Simulation summary

[PBEsol on HSE06 geometries] baddeleyite-type HfO2, W-Ba pair (W_Hf–Ba_Hf), charge -2, spin 1, about C1 symmetry, nucleus: Hf with 7 O at 2.06 to 2.27 Å, 3.41 Å from the atom with the most spin (remark: hardly checked against measurements for such a metal; the isotropic part lacks core polarization): A_iso(¹⁷⁷Hf) = 6.76 MHz, dipolar ¹⁷⁷Hf hyperfine coupling constant T (A∥ = a_iso + 2T) = -0.21 MHz